Computed values

According to GGA-PBEsol, Mg2Zn3S4O [C2] has a bulk elastic modulus of 78 GPa.

At the LDA level, Ag2In4BiSbTe4 [C222] shows a bulk elastic modulus of 46 GPa.

According to SevenNet-0+D3(BJ) (machine-learned potential), HfSnS4 [P21/m] has a bulk elastic modulus of 39 GPa.

According to PET-OMat-S+D3(BJ) (machine-learned potential), Mg2ZnAl3Sb3Te3 [Cm] has a bulk elastic modulus of 47 GPa.

At the GGA-PBEsol level, CsLiCdTe2 [I-4m2] shows a bulk elastic modulus of 20 GPa.

At the MACE-MPA-0 (machine-learned potential) level, Mg2CdZnTe4 [Cm] shows a bulk elastic modulus of 36 GPa.

According to Stillinger-Weber (force field), CdHgZnS3 [P21] has a bulk elastic modulus of 68 GPa.

According to GGA-PBEsol, MgZn2HgSeTe3 [Pm] has a bulk elastic modulus of 47 GPa.

According to HSE, Al2Si2SO5 [Cm] has a bulk elastic modulus of 143 GPa.

According to HSE, VWIrRh5 [Amm2] has a bulk elastic modulus of 325 GPa.

According to PET-MAD-S 1.6 (machine-learned potential), Sr4Pt4InGaSn6 [P1] has a bulk elastic modulus of 56 GPa.

According to GGA-PBEsol, KGeO6I [P312] has a bulk elastic modulus of 59 GPa.

At the PET-OMAD-S (machine-learned potential) level, Ca2Au3Bi [P6/mmm] shows a bulk elastic modulus of 60 GPa.

At the GGA-PBEsol level, LuScO2 [R-3m] shows a bulk elastic modulus of 130 GPa.

According to GGA-PBEsol, MgAuZn2 [I-4m2] has a bulk elastic modulus of 93 GPa.

According to PET-OMat-S (machine-learned potential), AuBS2 [P21] has a bulk elastic modulus of 52 GPa.

At the MACE-MPA-0 (machine-learned potential) level, Ag3AuCd2O8 [P-1] shows a bulk elastic modulus of 93 GPa.

According to PET-OMat-S (machine-learned potential), La2Sc3 [R-3m] has a bulk elastic modulus of 36 GPa.

At the PET-MAD-S 1.6 (machine-learned potential) level, AgCuZn2 [I-4m2] shows a bulk elastic modulus of 102 GPa.

At the PET-OMAD-S (machine-learned potential) level, Zr4GaC2P [P-6m2] shows a bulk elastic modulus of 140 GPa.

At the GGA-PBEsol level, GaAl3N2P2 [Cm] shows a bulk elastic modulus of 118 GPa.

According to r²SCAN, Cu2InSn [Pmc21] has a bulk elastic modulus of 84 GPa.

At the PET-OMAD-S (machine-learned potential) level, Nb2MoAl [Ama2] shows a bulk elastic modulus of 165 GPa.

At the GGA-PBEsol level, Ag2SnTe3 [Fdd2] shows a bulk elastic modulus of 44 GPa.

According to GGA-PBEsol, Y6Zn5Al [Cmmm] has a bulk elastic modulus of 67 GPa.

According to PET-MAD-S 1.6 (machine-learned potential), KNa2Ga3Te6 [C2/m] has a bulk elastic modulus of 34 GPa.

At the MACE-MPA-0 (machine-learned potential) level, Sc4FeZn3 [P4/mmm] shows a bulk elastic modulus of 72 GPa.

According to PET-MAD-S 1.6 (machine-learned potential), BaIn2Po4 [I422] has a bulk elastic modulus of 21 GPa.

According to GGA-PBEsol, CaAg2GeSi [I4mm] has a bulk elastic modulus of 84 GPa.

According to SevenNet-l3i5 (machine-learned potential), Ta6Ag3Au [Amm2] has a bulk elastic modulus of 143 GPa.

According to MACE-MPA-0 (machine-learned potential), Pd6Ga6Al2Cd [R-3] has a bulk elastic modulus of 101 GPa.

At the r²SCAN level, Cd2HgS3 [Cmc21] shows a bulk elastic modulus of 60 GPa.